crystal & space group & case & functional & remark & distance from the vacant site to Te (the 4 nearest Te) [Å] \\
\hline
cubic ZnTe (zinc telluride) & F4̄3m, No. 216 & Zn vacancy, charge -2 & r2SCAN & a lower structure may have been missed; this charge state may not be the stable one & 2.48 \\